Task: estimate the DFT-r2SCAN result for monoclinic Sc$_6$Si$_2$AsSe$_3$ [C2/m].
Answer: permittivity at 633 nm (ε1) 4.1 and permittivity at 633 nm (ε2) 14

Task: estimate the DFT-r2SCAN result for Ta2Rh6B [Fm-3m].
Answer: permittivity at 633 nm (ε1) 24 and permittivity at 633 nm (ε2) 20

Q: What does r2SCAN+U give for cubic SrNi$_3$Pd$_4$O$_{12}$ [Im-3]?
A: The permittivity at 633 nm (ε1) is 7.6 and the permittivity at 633 nm (ε2) is 12.

Q: What does DFT-r2SCAN give for rhombohedral Ba$_2$LaRh$_9$ [R-3m]?
A: The permittivity at 633 nm (ε1) is -6.4 and the permittivity at 633 nm (ε2) is 24.

Q: What does DFT-r2SCAN give for Ca2PdAl3 [R-3m]?
A: The permittivity at 633 nm (ε1) is -9.5 and the permittivity at 633 nm (ε2) is 15.

Q: What does DFT-r2SCAN give for C14 Laves phase TmRu$_2$?
A: The permittivity at 633 nm (ε1) is -7.4 and the permittivity at 633 nm (ε2) is 36.

Task: estimate the DFT-r2SCAN result for tetragonal MgNb$_4$Ir$_5$ [P4/mmm].
Answer: permittivity at 633 nm (ε1) 11 and permittivity at 633 nm (ε2) 26

Task: estimate the DFT-r2SCAN result for orthorhombic Y$_2$NiIn$_3$ [Pmm2].
Answer: permittivity at 633 nm (ε1) -1.8 and permittivity at 633 nm (ε2) 17

Task: estimate the DFT-r2SCAN result for orthorhombic CuPS [Pnma].
Answer: permittivity at 633 nm (ε1) 12 and permittivity at 633 nm (ε2) 4.5

Task: estimate the DFT-r2SCAN result for Ca3Au2Zn [P4/mmm].
Answer: permittivity at 633 nm (ε1) -6.6 and permittivity at 633 nm (ε2) 3.6

Task: estimate the DFT-r2SCAN result for SrCa3Ag4 [P4/mmm].
Answer: permittivity at 633 nm (ε1) -5.2 and permittivity at 633 nm (ε2) 11

Q: What does DFT-r2SCAN give for ScNiPt4Ga2 [P4/mmm]?
A: The permittivity at 633 nm (ε1) is -0.70 and the permittivity at 633 nm (ε2) is 23.

Task: estimate the DFT-r2SCAN result for hexagonal CaPd$_2$Cu$_3$ [P6/mmm].
Answer: permittivity at 633 nm (ε1) -6.6 and permittivity at 633 nm (ε2) 13

Task: estimate the DFT-r2SCAN result for monoclinic Ag$_3$Al$_5$ [C2/m].
Answer: permittivity at 633 nm (ε1) -23 and permittivity at 633 nm (ε2) 21

Task: estimate the DFT-r2SCAN result for tetragonal La$_2$Pt$_4$GaSn$_3$ [P-4m2].
Answer: permittivity at 633 nm (ε1) -2.1 and permittivity at 633 nm (ε2) 12

Task: estimate the DFT-r2SCAN result for hexagonal CaRh$_6$SbAs$_3$ [P-6m2].
Answer: permittivity at 633 nm (ε1) 5.9 and permittivity at 633 nm (ε2) 20